Computed values

trigonal trifluorophosphine sulfide (PSF₃) (space group P3̄m1, #164) | the Bethe-Salpeter equation for an X-ray absorption spectrum (on r2SCAN's bands) | BSE-calculated cross-section σ at the first peak of the phosphorus K-edge NEXAFS spectrum 1.072 Mb